First-principles data

Formula & Space group & Case & Method & Result \\
\hline
MgAuY$_{2}$ & Fm-3m, cubic & -2% (111) biaxial strain & PET-OMat-S (machine-learned potential) & energy relative to the unstrained cell 6.985 meV/atom; mean in-plane stress, positive in tension -2.282 GPa \\
Al$_{7}$Ti$_{3}$ & C2/m, monoclinic & - & SG4 & density of states within about 0.2 eV of the Fermi level 0.480 states/eV per atom \\
antiperovskite Cu$_{4}$N & - & - & DFT-LDA & lowest optical phonon at the zone centre (negative if imaginary) 87.92 cm⁻¹ \\
NiCoSi$_{2}$ & Pmc2$_{1}$, orthorhombic & - & DFT-LDA & density of states within about 0.2 eV of the Fermi level 0.333 states/eV per atom \\